Simulation summary

1. rocksalt YN, (001)-oriented surface, thickness t = 9.8 Å: HSE06@PBE IP 3.92 eV